Computed values

Compound & Space group & System & Method & Remark & Result \\
\hline
cubic O3PbTi & Pm-3m & started as Pm-3m & PBEsol & - & energy relative to the P4mm structure 17.95 meV/atom \\
trigonal C2Ge5Pb & P3m1 & - & SCAN & doubtful: the k-mesh, or the interpolation on it, may be too coarse & density of states within about 0.2 eV of the Fermi level 0.201 states/eV per atom \\